Simulation summary

At the SevenNet-0 (machine-learned potential) level, trigonal In$_{6}$NiMgSr$_{2}$ (P$\bar{3}$m1) shows a lowest optical phonon frequency at Γ (imaginary shown as negative) of 30.93 cm^-1. At the PET-OMat-S (machine-learned potential) level, orthorhombic AlGa$_{5}$Mn$_{6}$ (Cmmm) shows a lowest optical phonon frequency at Γ (imaginary shown as negative) of 117.5 cm^-1. At the PBEsol level, FrKCl2 (R-3m) shows a lowest optical phonon frequency at Γ (imaginary shown as negative) of 60.82 cm^-1, an average high-frequency dielectric constant of 2.554, a n$_{∞}$ (orientational average) of 1.598 and a signed birefringence (n$_{ε}$ − n$_{ω}$) of 0.006. At the PBEsol level, monoclinic Pd$_{3}$Se$_{4}$ (C2/m) shows a lowest optical phonon frequency at Γ (imaginary shown as negative) of 73.76 cm^-1. At the SevenNet-l3i5 (machine-learned potential) level, tetragonal Co$_{4}$WTi$_{5}$ (P4/mmm) shows a lowest optical phonon frequency at Γ (imaginary shown as negative) of 19.15 cm^-1. According to PBEsol, cubic AlTlFr$_{2}$F$_{6}$ (Fm$\bar{3}$m) has a lowest optical phonon frequency at Γ (imaginary shown as negative) of 49.88 cm^-1. According to PET-OMat-S (machine-learned potential), monoclinic ZrSc$_{5}$P$_{6}$ (C2/m) has a lowest optical phonon frequency at Γ (imaginary shown as negative) of 139.9 cm^-1. According to MACE-MPA-0 (machine-learned potential), monoclinic ScTaO$_{4}$ (scandium orthotantalate) (P2$_{1}$) has a lowest optical phonon frequency at Γ (imaginary shown as negative) of 105.2 cm^-1. At the PET-MAD-S 1.6 (machine-learned potential) level, MgHg2ZnTe4 (R3m) shows a lowest optical phonon frequency at Γ (imaginary shown as negative) of 18.22 cm^-1. According to SevenNet-0 (machine-learned potential), orthorhombic NiCo$_{5}$Mn$_{6}$ (Immm) has a lowest optical phonon frequency at Γ (imaginary shown as negative) of 23.19 cm^-1. According to MACE-MPA-0 (machine-learned potential), hexagonal SnCo$_{3}$Nb$_{2}$ (P6$_{3}$/mmc) has a lowest optical phonon frequency at Γ (imaginary shown as negative) of 54.52 cm^-1. According to PBEsol, Mg2ZnN2 (C2/m) has a lowest optical phonon frequency at Γ (imaginary shown as negative) of 106.8 cm^-1. At the PET-OMat-S (machine-learned potential) level, tetragonal Cu$_{3}$Ni$_{4}$Ti (I4/mmm) shows a lowest optical phonon frequency at Γ (imaginary shown as negative) of 146.1 cm^-1. According to PBEsol, CaAl2Te4 (I422) has a lowest optical phonon frequency at Γ (imaginary shown as negative) of 47.88 cm^-1, an average high-frequency dielectric constant of 8.996 and a n$_{∞}$ (orientational average) of 2.999. At the PBEsol level, PtPdAgB (R3m) shows a lowest optical phonon frequency at Γ (imaginary shown as negative) of 71.19 cm^-1. At the PBEsol level, tetragonal AuAsO$_{4}$ (I$\bar{4}$) shows a lowest optical phonon frequency at Γ (imaginary shown as negative) of 168.1 cm^-1, an average high-frequency dielectric constant of 5.078, a n$_{∞}$ (orientational average) of 2.253 and a signed birefringence (n$_{ε}$ − n$_{ω}$) of -0.544. At the PBEsol level, MgScGa (P-62m) shows a lowest optical phonon frequency at Γ (imaginary shown as negative) of 119.9 cm^-1. According to PBEsol, trigonal W$_{2}$NiCoP$_{4}$ (P$\bar{3}$m1) has a lowest optical phonon frequency at Γ (imaginary shown as negative) of 100.8 cm^-1. At the PET-MAD-S 1.6 (machine-learned potential) level, tetragonal CuPtSrAs$_{2}$ (P4/nmm) shows a lowest optical phonon frequency at Γ (imaginary shown as negative) of -26.94 cm^-1. At the EAM (force field) level, MoFe2Pt3 (P4/mmm) shows a lowest optical phonon frequency at Γ (imaginary shown as negative) of 54.85 cm^-1. At the PBEsol level, tetragonal AlGa$_{2}$Ta (I4/mmm) shows a lowest optical phonon frequency at Γ (imaginary shown as negative) of 118.4 cm^-1. According to PBEsol, PdNi2 (P-3m1) has a lowest optical phonon frequency at Γ (imaginary shown as negative) of 62.17 cm^-1. At the PBEsol level, monoclinic Cd$_{2}$Mg$_{2}$STe$_{3}$ (Cm) shows a lowest optical phonon frequency at Γ (imaginary shown as negative) of 32.10 cm^-1. According to PET-MAD-S 1.6 (machine-learned potential), hexagonal Zn$_{4}$RhIrSi$_{2}$ (P$\bar{6}$m2) has a lowest optical phonon frequency at Γ (imaginary shown as negative) of 74.66 cm^-1. According to PBEsol, tetragonal GaZn$_{2}$CaSi (I$\bar{4}$m2) has a lowest optical phonon frequency at Γ (imaginary shown as negative) of 81.71 cm^-1. At the SevenNet-0 (machine-learned potential) level, CuZrF6 (C2/m) shows a lowest optical phonon frequency at Γ (imaginary shown as negative) of -50.98 cm^-1. According to PET-MAD-S 1.6 (machine-learned potential), ScPt3Al2 (P63/mmc) has a lowest optical phonon frequency at Γ (imaginary shown as negative) of 52.41 cm^-1. According to PET-MAD-S 1.6 (machine-learned potential), In5P2As3 (C2) has a lowest optical phonon frequency at Γ (imaginary shown as negative) of 64.88 cm^-1. According to SevenNet-l3i5 (machine-learned potential), orthorhombic Cu$_{3}$InO$_{2}$ (Cmce) has a lowest optical phonon frequency at Γ (imaginary shown as negative) of 25.35 cm^-1. According to MACE-MPA-0 (machine-learned potential), Ca2Pd3 (P4/mbm) has a lowest optical phonon frequency at Γ (imaginary shown as negative) of 44.03 cm^-1. At the MACE-MPA-0 (machine-learned potential) level, BaRu2O8 (C2/m) shows a lowest optical phonon frequency at Γ (imaginary shown as negative) of -29.18 cm^-1. At the MACE-MPA-0 (machine-learned potential) level, tetragonal Al$_{2}$Co$_{3}$Si (P4/mmm) shows a lowest optical phonon frequency at Γ (imaginary shown as negative) of 146.9 cm^-1.